Calculated properties

Task: estimate the HSE result for a (001)-cut slab of KI (potassium iodide) (about 10 Å thick).
Answer: CBM depth below vacuum 1.40 eV